glassy GeS2, reaction Ge-S + H2S → Ge-SH + H-S of one molecule with one Ge-S bond, at one 2.15 Å bond picked for a low transition state, with the attacked Ge bonded to 3 S, and the leaving S to 2 Ge at an angle of 105° to the bond; r2SCAN+rVV10 (remark: not checked against measurements; a learned potential made the glass); pre-reactive complex energy relative to the separated reactants (free molecule and empty glass) -1.12 eV
Si vacancy with added 4 H near the interface of pseudomorphic Si0.75Ge0.25 on Si(001), 3.4 Å into the Si0.75Ge0.25 from interface 1; r2SCAN (remark: one site in one model; not checked against measurements); energy change upon passivation, with atoms supplied by or released as H2 molecules and the Fermi energy at the center of the Si0.75Ge0.25 bandgap (negative when exothermic) -2.38 eV